Si-O bond breaking by H<sub>3</sub>PO<sub>4</sub>(aq) in SiO<sub>2</sub> modeled as a Si(OH)F<sub>2</sub>-OSiH<sub>3</sub> cluster (no further explicit waters, etchant at 1 mol/L, associative path) was studied in ωB97M-V/SMD//B3LYP-D4 (remark: this method missed its lab check), where its effective activation Gibbs energy at 25 °C (maximum rise above the lowest preceding minimum, reactants included) equals 54.4 kJ mol⁻¹, its lg(k/s⁻¹) per bond from Eyring theory at 25 °C and c(etchant) = 1 mol/L equals 3.3 and its log10 of the bimolecular Eyring rate constant per bond (L mol⁻¹ s⁻¹, 25 °C, dilute limit) equals 3.3.
Co diffusing by the vacancy mechanism in dinickel silicide (Pnma, orthorhombic) (on Ni's site, paired with a vacancy of Ni, axes b < a < c) was studied in optB86b-vdW on r²SCAN geometries (remark: not checked against measurements; activation energies built on it missed their lab check), where its E<sub>m</sub> along [010] equals 1.29 eV, its upper limit of the migration energy within the (100) plane equals 1.69 eV, its E<sub>m</sub> (3D), upper bound equals 1.84 eV and its E<sub>saddle</sub>,max (solute hops) − E<sub>min</sub> (solute–vacancy pair) equals 1.29 eV.
Within TASK, a V_O–N pair near the orthorhombic Hf<sub>0.5</sub>Zr<sub>0.5</sub>O<sub>2</sub>(100)/amorphous Al<sub>2</sub>O<sub>3</sub> heterointerface (0.0 Å into the amorphous Al2O3 from interface 1) (remark: one site in one model; the glass itself may hold the carrier; includes a wider rearrangement of the stack; the same calculation in HSE06 missed its lab check) is found to have a thermodynamic transition level (+4/+2) with respect to the valence band maximum of orthorhombic Hf<sub>0.5</sub>Zr<sub>0.5</sub>O<sub>2</sub> of 0.64 eV.
In-site Hf neighboring the Ga vacancy in indium gallium zinc oxide (P2/m, monoclinic) (with its cations ordered, on the In site with 6 O neighbours at a mean 2.19 Å, net spin 1 μB at charge +1 and 2 μB at charge 0, in a metastable form at charge +1) was studied in HISS (remark: may be a broken-symmetry spin state; one charge is never the lowest (negative U); such values missed their lab check), where its 0 K emission peak width (FWHM) for capture of a CBM electron by the +1 charge state equals 0.52 eV.
Within DD-PBE0 on HSE06 geometries, La-site Ni in hexagonal lanthanum(III) oxide (P-3m1, trigonal) (charge +1, spin 2, about Cs symmetry, nucleus: Ni with 4 O at 1.86 to 1.93 Å, part of the defect and with the most spin) (remark: not checked against measurements; a lower, rearranged state exists) is found to have a C<sub>Q</sub>(⁶¹Ni) of -37.5 MHz.
Within r²SCAN ΔSCF on r²SCAN+rVV10 geometries, a surface O atom (bonded to Zn, and to Sn of the adsorbate; 0.6 Å above the adsorbate-free surface's top heavy atom) beside the adsorbed product of the step O-H* + SnI4 → O-SnI3* + HI on hydroxylated wurtzite ZnO(0001), with 5.6 bridging OH per nm² (coverage 0.92 per nm²) (remark: its lab check passed, but had no case like this; the slab has an unscreened polarization field; the product may have lower forms) is found to have a final-state component of the O 1s CLS (referenced to the substrate line) of -0.24 eV.
C on O's site next to Si on Hf's site in monoclinic HfO2 (P21/c) (on the O site with 3 Hf neighbours at a mean 2.08 Å, net spin 1 μB at charge +3 and 0 μB at charge +2) was studied in r²SCAN (remark: it has rearranged away from the named sites; the host also self-traps holes; such energies were too low in their lab check), where its E<sub>em</sub> for hole capture at q = +2 (vertical, if radiative) equals 0.52 eV and its Franck-Condon photoionization energy for hole release from charge +3 equals 3.20 eV.
F on N's site next to Sc on Ga's site in wurtzite GaN (P63mc) (charge 0) was studied in r²SCAN (remark: such values missed their lab check, which had only other elements), where its initial-state ΔBE(Ga 2p) vs. defect-free crystal (single atom at r = 3.7 Å from defect center) equals 0.00 eV.
Within HSE06, H interstitial near the Si<sub>3</sub>N<sub>4</sub>–Si(111) interface (5.4 Å into the amorphous Si3N4 from interface 1, bonded to 1 N at charge +1, bonded to 1 Si at charge -1) (remark: one site in one model; its depth differs with its charge) is found to have a net spin polarization N↑ − N↓ in charge state -1 of 0.00 Bohr magnetons, a H–Si bond length, the shortest bond of the H atom, in charge state -1 of 1.574 angstrom and an IAO-based partial atomic charge on H at total charge -1 of -0.27 e.
A Zn atom (neighbours O at 1.95, 1.99 and 2.01 Å; H at 1.74 Å; nearest metal Zn at 2.89 Å; 1.74 Å from the defect) at an O vacancy holding one H (charge 0; as H on metal; the missing O was bonded to 1 Ga and 2 Zn; nearest metals Ga at 1.6 Å, Zn at 1.9 Å, Zn at 1.9 Å, Zn at 2.9 Å and Ga at 3.2 Å) in a-Ga-Zn-O (cation ratio Ga:Zn = 1:5) was studied in LAK on r²SCAN geometries (remark: not checked against measurements; a learned potential made the glass; it may ionize in a larger cell; the isotropic part lacks core polarization; this form is never the stable one in HSE06), where its isotropic ⁶⁷Zn hyperfine coupling constant equals -21.4 MHz, its principal ⁶⁷Zn HFCC (smallest in magnitude) equals -16.3 MHz, its principal value of A(⁶⁷Zn) with the second-largest magnitude equals -22.5 MHz and its ⁶⁷Zn HFC tensor principal value of greatest magnitude equals -25.5 MHz.
a Ge dangling bond (backed by three Ge) near the interface of GeO2 on Ge(001) (1.5 Å into the Ge from interface 2, total charge 0, reaction: Ge-H + H′2 → Ge-H′ + HH′) was studied in r²SCAN+rVV10 (remark: one path at one site in one model; not checked against measurements), where its E<sub>TS</sub> − E<sub>IS</sub> equals 1.84 eV, its backward barrier equals 1.83 eV and its ΔE<sub>rxn</sub> equals 0.01 eV.
Within r²SCAN+rVV10//rev-vdW-DF2, CH3 adsorbed on Al/Co-terminated CoAl(110) precovered with 6.6 CH3 per nm² (0.91 nm² cell) (remark: the same calculation in rev-vdW-DF2 missed its lab check on clean surfaces; the slab's lower magnetic state isn't used) is found to have a chemisorption or physisorption energy (negative if bound) of -1.35 eV and a change in E<sub>ads</sub> with respect to the pristine surface (positive = less strongly bound) of 0.96 eV.
Within RPBE//rev-vdW-DF2, SiH<sub>3</sub>CH<sub>3</sub>* → SiH<sub>2</sub>CH<sub>3</sub>* + H* on CoSi(100) (Co/Si-terminated) with 3.2 nm⁻² of preadsorbed N,N'-dimethylacetamidinate (1.56 nm² cell, Me-amd: N,N'-dimethylacetamidinate) (remark: the layer rearranges into a lower form than its reference; the layer has a lower arrangement that the search missed) is found to have an E<sub>TS</sub> − E(separately adsorbed products) of 0.86 eV.
H at an interstitial site in zirconium orthosilicate (I4<sub>1</sub>/amd, tetragonal) (charge 0, spin 1/2, about C1 symmetry, nucleus: O with 1 Si at 1.61 Å and 2 Zr at 2.16 to 2.19 Å, 2.16 Å from the atom with the most spin) was studied in DD-PBE0 on HSE06 geometries (remark: this charge is never the stable one; the sign means little, as η is near 1), where its quadrupolar coupling constant χ of oxygen-17 equals -2.81 MHz.
Ge-site Al neighboring O-site F in quartz-type germanium oxide (charge +1, spin 1/2, about C1 symmetry, nucleus: O with 1 Al at 1.82 Å and 1 Ge at 1.84 Å, with the most spin) was studied in r²SCAN on HSE06 geometries (remark: HSE06, which gave the structure, may spread the hole too far; in a test radical the isotropic part was over 25% off the all-electron value), where its ¹⁷O isotropic hyperfine coupling constant equals -79.5 MHz and its electron–nuclear dipolar coupling constant T for ¹⁷O (A∥ = A<sub>iso</sub> + 2T) equals -101 MHz.
Within HSE06 on r²SCAN geometries, an O atom (bonded to 3 In and 1 Zn at 1.95 to 2.54 Å) in amorphous oxide with a metal composition of In:Ga:Zn = 3:2:1 (defect-free, quenched sample 3) (remark: such values missed their lab check; a learned potential made the glass) is found to have an oxygen-17 quadrupolar coupling C_Q of 1.85 MHz.
Within PBEsol on HSE06 geometries, N on O's site with added H (charge +4; spin moment 2 μB; 0.4 Å into the amorphous InGa3Zn2O8 from the interface; nearest its centre are O at 1.3 Å, Al at 1.9 Å and O at 1.9 Å) in a stack of amorphous Al<sub>2</sub>O<sub>3</sub> film on amorphous InGa<sub>3</sub>Zn<sub>2</sub>O<sub>8</sub> (remark: atoms' shifts narrowly missed their lab check; one small model of the interface; includes a wider rearrangement of the stack; an unsure alignment) is found to have an initial-state shift in the 1s binding energy of one oxygen atom caused by the defect centered 3.9 Å away of -0.04 eV, an initial-state shift in the 2p binding energy of one gallium atom caused by the defect centered 4.0 Å away of 1.11 eV, an initial-state shift in the 1s binding energy of one oxygen atom caused by the defect centered 4.5 Å away of 0.10 eV, an initial-state shift in the 2p binding energy of one aluminum atom caused by the defect centered 4.5 Å away of 0.66 eV and an initial-state shift in the 1s binding energy of one oxygen atom caused by the defect centered 4.8 Å away of 1.34 eV.
C on N's site next to O on N's site in wurtzite AlN (P63mc) (charge +1, spin 1/2, about C1 symmetry, nucleus: Al with 3 N at 1.88 to 1.90 Å and 1 C at 1.95 Å, 1.95 Å from the atom with the most spin) was studied in DD-PBE0 on HSE06 geometries, where its quadrupole coupling constant C<sub>Q</sub>(²⁷Al) equals 3.46 MHz and its Voronoi atomic spin population ρ equals 0.006 electrons.
Within RPBE, a Pb monomer on Al(100) (remark: the same calculation in r2SCAN+rVV10 missed its lab check on barriers) is found to have a ΔE<sub>hop</sub>, easy direction of 0.458 eV.
An O atom (of a hydroxyl; neighbours Ga at 1.88 Å (which has 4 O), In at 2.15 Å (6 O); H at 0.975 Å; 0.98 Å from the defect) at interstitial H (charge +1; as a hydroxyl; nearest metals Ga at 2.4 Å, Ga at 2.6 Å, In at 2.7 Å, Ga at 2.8 Å and Ga at 3.0 Å) in amorphous oxide with a metal composition of In:Ga:Zn = 2:3:1 was studied in HSE06 ΔSCF on r²SCAN geometries (remark: a learned potential made the glass; without the cell's charged background, about 0.2 eV higher per unit of positive charge), where its O 1s binding energy relative to the average for oxygen in the defect-free film equals 1.74 eV.
Within transition-state theory on r²SCAN+rVV10, the reaction Ti-O + NH3 → Ti-NH2 + H-O of one molecule with one Ti-O bond in amorphous TiSi2O6 (at one 1.79 Å bond picked as typical, with the attacked Ti bonded to 5 O, and the leaving O to 2 Ti at an angle of 120° to the bond) (remark: not checked against measurements; a learned potential made the glass; other bonds change too; may be several orders of magnitude too high; the search is unsure in glasses with a metal; the attacked bond doesn't fully break; a higher saddle may lie on the way; no tunnelling or back reaction) is found to have a common logarithm of the rate constant in s⁻¹ at T = 25 °C, given a molecule neighboring the bond of -13.6 and a lg r at 25 °C (reaction frequency r per bond in s⁻¹, gas uptake equilibrated at 1 bar) of -13.6.
Within r²SCAN, GaAlAs<sub>2</sub> in the P-4m2 structure with 12.5% Si occupancy of the Ga sublattice (1.4×10²¹ cm⁻³) (ordered alloy, periodic array of neutral dopants, at the undoped r2SCAN lattice, no spin-orbit coupling) (remark: not checked against measurements) is found to have an E<sub>c</sub>(Γ) − E<sub>CBM</sub> in the undoped host of 0.074 eV, a shift of the Γ-point conduction band valley relative to E<sub>C</sub> after doping of -0.024 eV, an energy of the conduction valley at 0.94 of the way from Γ to M relative to the band edge in the undoped host of 0.303 eV and a variation with doping of E<sub>c</sub> − E<sub>CBM</sub> for the valley at 0.94 of the way from Γ to M of 0.045 eV.
Within harmonic transition-state theory on rev-vdW-DF2, the reaction Ru(C2H5)Cp(CO)2* → Ru(C2H5)Cp(CO)* + CO* on Ru(10-15) precovered with 8.9 O per nm² (1.69 nm² cell) (remark: this method missed its lab check on clean surfaces' barriers; the layer has a lower arrangement that the search missed; the barrier may be too high, as the path starts above the reactants' lowest state; the layer rearranges into a higher form than its reference, and a lower one may exist; the search may have missed a lower arrangement of the layer; may be too fast, as any rise to the separated fragments isn't counted) is found to have a base-10 logarithm of the reaction probability per incident gas molecule at 300 °C, if not blocked by the layer of 0.0.
Within harmonic transition-state theory on rev-vdW-DF2, the dissociative step Si<sub>2</sub>H<sub>6</sub>* → 2 SiH<sub>3</sub>* on the Si-terminated NbSi<sub>2</sub>(10-12) slab precovered to 13.7 Si nm⁻² (1.53 nm² cell) (remark: this method missed its lab check on clean surfaces' barriers; the layer has a lower arrangement that the search missed) is found to have a log10 k<sub>f</sub>(200 °C) in s⁻¹ of 1.8, a log10 k<sub>f</sub>(300 °C) in s⁻¹ of 3.6, a log10 k<sub>f</sub>(400 °C) in s⁻¹ of 4.8, a log10 of the reverse rate coefficient in s⁻¹ per surface site at 300 °C, for unit coverages of the reacting species of -4.9 and a log10 of the reactive sticking coefficient at 300 °C of -7.8.